HISS run on BaThSb2 in R-3m finished: calculated band gap E_g = 0.27 eV
BEEF-vdW run on TaB in Cmcm, Hf substituting for Ta, 1 in 14 finished: electronic density of states near the Fermi level (within about 0.4 eV) = 0.195 states/eV per atom
PBEsol run on Mn2CoGa in F-43m, V substituting for Co, 1 in 8 (remark: doubtful) finished: maximum local spin moment = 2.575 μ_B
BEEF-vdW run on monoclinic SnGeAs4Te8 in C2/m, monoclinic (remark: doubtful) finished: orientationally averaged effective hole mass (harmonic average) = 0.173 m_e
N12 run on mu-Co7Ta6, (10-11) surface plane, d_slab = 12.3 Å finished: workfunction = 3.91 eV
PBEsol run on tetragonal Sn2Nb in I4/mmm, tetragonal, (001) surface plane, d_slab = 9.3 Å finished: surface formation energy = 1.16 J/m^2
r2SCAN+D4 run on monoclinic ZnC4H4O4 in C2, monoclinic, N-on-C substitution (3-fold site), 1 out of 16 finished: energy of substitution = 3.81 eV
LDA run on monoclinic AuCs4HCl2 in P2/m, monoclinic, Se-on-Cl substitution (site 1 of 2), 1 out of 8 finished: total magnetic moment per cell = 1 μ_B